Simulation summary

crystal	case	theory	d_min(Hf_molecule–H_inhibitor) [Å]	z(Hf, precursor) − z(top heavy atom, undisturbed layer) [Å]	net QTAIM (Bader) charge of the adsorbed species [e]
W(110) (clean surface)	tetrakis(dimethylamido)hafnium adsorbed on a full inhibitor layer of 2,2,6,6-tetramethyl-3,5-heptanedione (enol) (bound by Hthd → C11H19O2* + ½ H2; 1.3 per nm²), 1.48 nm² cell	r²SCAN+rVV10	2.81	1.7	-0.01
Ru(0001) (clean surface)	(cyclopentadienyl)tris(dimethylamido)hafnium adsorbed on a full inhibitor layer of 3-hexyne (bound by hexyne → C6H9* + ½ H2; 3.2 per nm²), 1.57 nm² cell	r²SCAN+rVV10	3.17	3.1	0.01